First-principles data

Compound & Space group & Functional & Compression modulus [GPa] \\
\hline
In2CO & R-3m & DFT (PBEsol) & 131 \\
NiB & I41/amd & PET-OMAD-S (machine-learned potential) & 271 \\